{"compound": "pristine Rh(111)", "system": "C atom (bonded to H and 2 C, and to Rh of the surface; C-C 1.44 to 1.46 Å, C-surface Rh 2.20 Å) of intact adsorbed Ru(EtCp)2, adsorption density 1.01 nm⁻²", "method": "RPBE ΔSCF on r²SCAN+rVV10 geometries", "remark": "its lab check passed, but had no case like this; partly dissociated, with a bond stretched by over 18%", "binding energy of the C 1s photoemission line (zero at the Fermi level, calibrated using one measured line) [eV]": 284.03}
{"compound": "gas-phase reaction GeMe3(NH2) → GeMe2(NH2) + Me", "method": "ωB97M-V//PBE0-D3(BJ)", "BDE at 298 K [kJ/mol]": 325.7, "reaction Gibbs energy, ΔrG, at T = 298 K and p = 1 bar [kJ/mol]": 279, "reaction Gibbs energy, ΔrG, at T = 500 K and p = 1 bar [kJ/mol]": 246, "reaction Gibbs energy, ΔrG, at T = 700 K and p = 1 bar [kJ/mol]": 214}
{"compound": "dissociation of adsorbed SiI2CH3 into adsorbed CH3 and SiI2 on the Si-terminated (112) surface of tetragonal MoSi2", "method": "rev-vdW-DF2", "remark": "not checked against measurements; a pose with a barely broken bond is lower", "reaction energy E_rxn, non-interacting separate adsorbates [eV]": -0.25}
{"compound": "In-doped polar orthorhombic ZrO2 (Pca2₁) with In on 6.25% of cation sites and charge-compensating vacancies on 1.56% of O sites", "system": "(001) growth plane, +2% biaxial strain, disorder represented by a single quasi-random Zr30In2O63 supercell", "method": "r2SCAN", "remark": "not checked against measurements", "orientationally averaged static dielectric constant, clamped cell": 28.1, "through-thickness static dielectric constant at fixed strain": 30.5, "direction-averaged optical permittivity": 4.96, "κ along the long axis a (static, fixed strain)": 22.1, "εb at fixed strain (static)": 31.8, "static k value along the polar c axis at fixed strain": 30.5}
{"compound": "amorphous gallium zinc oxide with an atomic Ga:Zn ratio of 5:1", "system": "Zn atom (neighbours O at 2.02, 2.14, 2.19 and 2.29 Å; H at 1.64 Å; nearest metal Ga at 2.91 Å; 1.64 Å from the defect) at an O vacancy holding one H (charge -1; as H on metal; the missing O was bonded to 2 Ga and 1 Zn; nearest metals Ga at 1.2 Å, Ga at 1.8 Å, Zn at 2.5 Å, Ga at 3.3 Å and Ga at 3.3 Å)", "method": "r2SCAN", "remark": "such values missed their lab check; a learned potential made the glass; metals trap two of the electrons, and in HSE06 such forms are almost never as stable as charge +1", "zinc-67 quadrupolar coupling C_Q [MHz]": 28.6, "EFG asymmetry parameter η": 0.10}
{"compound": "Si(OEt)4 adsorbed on fluorinated monoclinic HfO2(001), with 7.6 bridging F per nm²", "system": "coverage 0.95 per nm², reacted: split into SiC6H15O3 (on Hf and O) and C2H5O (on Hf), 1 Si-O bond opened", "method": "r²SCAN+rVV10", "remark": "not checked against measurements; one of several forms of this termination; the surface is metastable, as it has a lower form; other products may be lower", "energy of reactive adsorption from the gas phase, negative for exothermic adsorption [eV]": -2.56}
{"compound": "reaction Ni(acac)* + O* → Ni* + CH3C(O)2CHC(CH3)O* on Ni(111)", "system": "acac: acetylacetonate", "method": "harmonic transition-state theory on r²SCAN+rVV10//rev-vdW-DF2", "remark": "the same calculation in rev-vdW-DF2 missed its lab check on barriers; only an estimate, as no saddle converged", "log10 of the forward reaction rate per site in s⁻¹ at unit coverages and 200 °C": -6.2, "log10 of the forward reaction rate per site in s⁻¹ at unit coverages and 300 °C": -3.1, "log10 of the forward reaction rate per site in s⁻¹ at unit coverages and 400 °C": -0.9, "log₁₀(k_−1/s⁻¹), reverse step, per site with θ = 1 for each reacting adsorbate, T = 300 °C": 8.0}
{"compound": "Cl occupying the oxygen site in amorphous 1:1:4 In-Ga-Zn oxide", "system": "at an O site with original bond lengths of 1.85 and 1.85 Å (Ga–O) and 1.92 Å (Zn–O), EF at the CBM, relative to ½Cl2 and ½O2", "method": "HISS", "remark": "a learned potential made the glass; not checked against measurements; one site in one model; includes a lasting rearrangement of the glass", "defect formation energy, q = -1 [eV]": 3.82}
{"compound": "amorphous Al2O3 with 7.2 OH per 100 Å² of surface", "system": "Mo(CO)6 adsorbed on a full inhibitor layer of butyl(dimethylamino)dimethylsilane (bound by SiMe2(nBu)(NMe2) + H* → SiC6H15* + C2H7N; 2.7 per nm²), 1.11 nm² surface unit cell, gas-phase pressure of 10 Pa", "method": "transition-state theory on rev-vdW-DF2//r²SCAN+rVV10", "remark": "not checked against measurements; one patch of a glass that a learned potential made; the slab has a lower form; with estimated vibrations", "log10 θeq of the intact molecule at 250 °C, neglecting reactions": -9.6}
{"compound": "unsaturated bond on a Ge atom bonded to three other Ge atoms, close to the interface of HfO2 on Ge(001)", "system": "0.7 Å into the Ge from interface 2, the lower (001) face of Ge against HfO2, total charge 0, reaction: Ge• + H2 → Ge-H + H", "method": "HSE06", "remark": "one path at one site in one model; the released atom ends up bonded, not free; an end point may not be fully relaxed; may include a change elsewhere in the stack; more than one step, with one saddle converged; not checked against measurements", "reverse barrier [eV]": 0.61}
{"compound": "clean p(2×2)-reconstructed Ge(100) surface with asymmetric (buckled) dimers after uptake of 3.1 HBr/nm²", "system": "reaction HBr(g) → HBr(surface, split or whole), surface unit cell of 1.28 nm²", "method": "HSE06//r²SCAN+rVV10", "remark": "r2SCAN+rVV10 missed its lab check on metals", "average ΔE of reaction over the coverage range from zero to the present coverage [eV]": -1.96, "average reaction energy from 1.6 per nm² to this coverage [eV]": -1.99}
{"compound": "the reaction cyclo[C(CH2CH3)CH2CH2CH2CH2]* → cyclo[C(CH2CH3)CH2CH2CH2CH]* + H* on Ni/Si-terminated NiSi(010) (axes b < a < c)", "method": "RPBE//rev-vdW-DF2", "remark": "not checked against measurements", "reaction energy E_rxn, non-interacting separate adsorbates [eV]": -0.40}
{"compound": "bare W(110)", "system": "ordered monolayer of the phosphonic acid C6H7O3P (R-PO(OH)2 → RPO3H* + ½ H2, R = phenyl), 4.04 molecules per nm², 2 per cell", "method": "r²SCAN+rVV10 on rev-vdW-DF2 geometries", "remark": "this kind of calculation missed its lab check; such changes were mostly too negative", "ΔWF upon coating [eV]": -3.22}
{"compound": "OH-terminated wz-CoO(0001), 5.7 bridge-bonded OH per nm², a model for cobalt's native oxide", "system": "reaction HfCl4 → HfCl3* + Cl* at a full inhibitor layer of aniline (bound by aniline + OH* → C6H6N* + H2O; 3.6 per nm²), less one molecule per cell,, 1.40 nm² surface unit cell", "method": "r²SCAN+rVV10", "Bader net atomic charge of the reacting Co at the saddle point [e]": 1.22, "Bader net atomic charge of the reacting O at the saddle point [e]": -1.31, "Bader net atomic charge of the reacting Hf at the saddle point [e]": 2.56, "Bader net atomic charge of the reacting Cl at the saddle point [e]": -0.69}
{"compound": "AlH2(hfac) adsorbed on Al-terminated θ-CuAl2(001)", "system": "hfac: hexafluoroacetylacetonate", "method": "rev-vdW-DF2", "minimum bond length from adsorbed-species hydrogen to surface aluminum [Å]": 1.83, "minimum bond length from adsorbed-species oxygen to surface aluminum [Å]": 1.92, "minimum bond length from adsorbed-species carbon to surface aluminum [Å]": 2.17, "longest Al–H bond in the adsorbed species [Å]": 1.64, "longest Al–O bond in the adsorbed species [Å]": 1.86, "longest O–C bond in the adsorbed species [Å]": 1.49}
{"compound": "amorphous In-Ga-Zn oxide (In:Ga:Zn = 2:1:1)", "system": "O atom (bonded to 1 In and 2 Ga; 3.68 Å from the defect) at an O vacancy holding one H (charge -1; as H on metal; the missing O was bonded to 1 In, 1 Ga and 2 Zn; nearest metals In at 1.8 Å, Zn at 2.0 Å, Zn at 2.3 Å, Ga at 2.7 Å and Ga at 3.5 Å)", "method": "LAK on r²SCAN geometries", "remark": "such values missed their lab check; a learned potential made the glass; it may ionize in a larger cell; metals trap two of the electrons, and in HSE06 such forms are almost never as stable as charge +1", "NQCC C_Q for ¹⁷O [MHz]": 3.36}